DFT results

- tetragonal BaTiO₃(100)/SrTiO₃(100): r2SCAN+rVV10 interfacial work of separation 2.75 J/m2, d_min (film–substrate) 2.02 angstrom
- Ba₃TiS₅(001)/SnF₄(001): r2SCAN+rVV10 interfacial work of separation 1.30 J/m2, d_min (film–substrate) 2.49 angstrom, interface dipole Δ -1.96 eV